Calculated properties

1. amorphous Al2O3 film on a β-Ga2O3(-201) substrate, Al atom (bonded to 5 O at 1.80 to 1.96 Å; 5.1 Å into the amorphous Al2O3 from the interface) in a stack: PBEsol ΔSCF on HSE06 geometries (remark: atoms' shifts narrowly missed their lab check; one small model of the interface; the glass has partly ordered; the frozen core made Al's shifts 12% off in test molecules) core-level Al 2p binding-energy shift (relative to the mean line inside the amorphous Al2O3) 0.14 eV, initial-state part of the Al 2p shift (relative to the mean line inside the amorphous Al2O3) 0.17 eV, final-state (screening) part of the Al 2p shift (relative to the mean line inside the amorphous Al2O3) -0.03 eV
2. Si, C_Si-Cr_i pair, charge 0, Cs symmetry, local vibrational mode: the 2nd highest of 2 found about its light atoms: RPBE at r2SCAN's lattice (remark: further local modes may be missing) harmonic wavenumber (64-site cell, one k-point) 613 cm-1
3. molecular O2 interstitial defect in amorphous InGaO (In/Ga = 1/1), charge -1, as a superoxide ion, with O bonded to In at 2.28 Å, In at 2.44 Å, and O bonded to In at 2.24 Å: r2SCAN (remark: a learned potential made the glass) O-O bond length 1.323 Å, highest harmonic wavenumber of the defect's atoms, with the host held 1174 cm-1, mean Bader charge of that O -0.39 e
4. elementary step CH3O* → CH3* + O* at the Co/Si-terminated (100) surface of CoSi: r2SCAN+rVV10//rev-vdW-DF2 (remark: the same calculation in rev-vdW-DF2 missed its lab check; the energy of spin polarization is rev-vdW-DF2's; the slab's lower magnetic state isn't used) activation barrier from the adsorbed reactant 1.58 eV